Calculated properties

Task: estimate the optB88-vdW//rev-vdW-DF2 result for the molybdenum (111) surface with adsorbed (CH$_3$)$_3$CN (surface cell area 1.2 nm²) (remark: not checked against measurements).
Answer: mean formation energy per adsorbate (0.8 per nm², against CH4(g), NH3(g) and H2(g)) 1.36 eV, mean formation energy per adsorbate (1.7 per nm², against CH4(g), NH3(g) and H2(g)) 1.35 eV, mean formation energy per adsorbate (2.5 per nm², against CH4(g), NH3(g) and H2(g)) 1.40 eV, mean formation energy per adsorbate (3.3 per nm², against CH4(g), NH3(g) and H2(g)) 1.43 eV and mean formation energy per adsorbate (4.2 per nm², against CH4(g), NH3(g) and H2(g)) 1.81 eV